Computed values

## TaMo4 (I4/mmm), neutral Ta vacancy, 25-atom cell, Ta-rich
SOGGA results
remark: doubtful: it includes the strain energy of another functional's geometry
defect formation enthalpy ΔHf: 5.02 eV

## SnHfS2Te2 (P3m1), neutral Sn antisite on the Hf site (Sn_Hf), relative to the pure elements, supercell of 24 atoms
rVV10 results
defect formation enthalpy ΔHf: 2.99 eV